Computed values

Within r2SCAN+rVV10, a surface Ge atom (bonded to O, 2 Si and Ge; 3.0 Å below the adsorbate-free surface's top heavy atom) beside intact adsorbed RuO4 on Si0.5Ge0.5(100), with OH on each dimer's Si and H on its Ge, on alternate sides of the row (coverage 0.82 per nm²) (remark: one random arrangement of the alloy; at best metastable, as a reacted form is lower; a bond of the surface opens) is found to have a d_Ge-O of 2.01 angstrom, a smallest bonded Ge–Si distance of 2.40 angstrom, a max. Ge-Si bond distance of 2.41 angstrom and a d_Ge-Ge of 2.43 angstrom.